- Tl4WO5 (F-43m): r2SCAN meta-GGA net spin moment 0.00 μB per atom
- SrCr2UO6 (Pmn21): r2SCAN meta-GGA net spin moment 0.20 μB per atom
- Hf2Ir6B (P4/mmm): r2SCAN meta-GGA net spin moment 0.00 μB per atom
- Na2BiRuO6 (R-3): r2SCAN meta-GGA net spin moment 0.00 μB per atom
- Li6CdS4 (P-42m): r²SCANh net spin moment 0.00 μB per atom
- MnFe4Al8 (I4/mmm): r2SCAN meta-GGA net spin moment 0.82 μB per atom
- Ni2SBr2 (P-3m1): r²SCAN+rVV10 net spin moment 0.00 μB per atom
- Ti6BiSb (P-4m2): DFT (PBE) net spin moment 0.00 μB per atom
- MnCoP2 (Pmn21): DFT (PBE) net spin moment 0.00 μB per atom
- Na2CdSe2 (C2/m): HSE06 hybrid DFT net spin moment 0.00 μB per atom
- AsTeCl (P63mc): vdW-DF-cx net spin moment 0.00 μB per atom
- cesium tetrafluoroborate (I41/amd): r²SCAN+rVV10 net spin moment 0.00 μB per atom